First-principles data

Within HSE06 ΔSCF on r²SCAN+rVV10 geometries, a C atom (bonded to 3 H and Si; one of 3 alike) of intact adsorbed trimethyl(pyrrolidino)silane on amorphous HfO2 with 6.7 OH per nm² (coverage 0.84 per nm²) (remark: not checked against measurements; one small patch, and a learned potential made the glass) is found to have a core-level C 1s binding-energy shift (relative to C bonded to 3 H and Si in gaseous SiMe3(NC4H8)) of -0.53 eV.